First-principles data

interstitially incorporated Ir in amorphous Hf₂Si₂O₅N₂, defect charge +1, energetically preferred site of each cell, arithmetic mean over cells
functional: DFT-r2SCAN
remark: this method missed its lab check; a learned potential made the glass
d_min(Ir–X), X = any neighbouring atom: 2.05 angstrom

an extra Ir atom in amorphous MgAl2O4, charge +2, mean over cells' lowest sites
functional: DFT-r2SCAN
remark: this method missed its lab check; a learned potential made the glass
d_min(Ir–X), X = any neighbouring atom: 2.00 angstrom